Calculated properties

## CuHf₂Bi₃ (space group P4̄m2), arsenic substitutional on bismuth (8-fold site), 1 in 12
HSE06 results
substitution energy: -0.78 eV

## Nb₃Ru (space group Fm3̄m), titanium substitutional on niobium (next to 8 Nb), 1 in 24
PET-OMat-S (machine-learned potential) results
substitution energy: 0.02 eV

## WAlO₄ (space group C2/m), beryllium substitutional on aluminum, 1 in 6
LAK results
remark: doubtful: it includes the strain energy of another functional's geometry
substitution energy: 3.08 eV

## TlSe-type InGaTe₂, germanium substitutional on gallium, 1 in 8
LDA results
remark: doubtful: it includes the strain energy of another functional's geometry
substitution energy: 0.96 eV

## Y₃Cu₈Ga (space group Cm), silver substitutional on copper (site 2 of 4), 1 in 24
BEEF-vdW results
remark: doubtful: it includes the strain energy of another functional's geometry
substitution energy: 0.26 eV

## TaMoN (space group P4/nmm), B substituting for N, 1 in 8
PET-MAD-S 1.6 (machine-learned potential) results
substitution energy: 1.64 eV

## Ca2Ir2O7 (space group I41/amd), N substituting for O (next to 2 Ir), 1 in 28
r2SCAN+D3(BJ)-ATM results
substitution energy: 2.28 eV

## La₃Te₄ (space group I4̄3d), selenium substitutional on tellurium, 1 in 16
AM05 results
remark: doubtful: it includes the strain energy of another functional's geometry
substitution energy: -0.63 eV

## rhombohedral Ni₃C, bromine substitutional on carbon, 1 in 8
LDA results
remark: doubtful: it includes the strain energy of another functional's geometry
substitution energy: 3.34 eV

## Au₉CuIn₂ (space group P4/mmm), mercury substitutional on gold (site 3 of 4), 1 in 18
HSE06 results
substitution energy: 0.49 eV

## Ca₂Ag₃AlSn₄ (space group C222), lead substitutional on tin (site 3 of 3), 1 in 12
r2SCAN results
substitution energy: 0.41 eV

## NbCoAl₅ (space group P4/mmm), iron substitutional on cobalt, 1 in 4
LDA results
remark: doubtful: it includes the strain energy of another functional's geometry
substitution energy: 0.36 eV